Simulation summary

InGa2PBi2 (I-4m2), -1.5% biaxial strain in the (001) plane by DFT (PBEsol) => cell length a 4.256 angstrom, length of lattice vector c 19.11 angstrom, theoretical density 6.747 g/cm3, mean distance to the closest neighbouring atom 2.604 angstrom, min. P–1NN distance 2.465 angstrom, longest center-to-vertex distance in the P coordination polyhedron 2.465 angstrom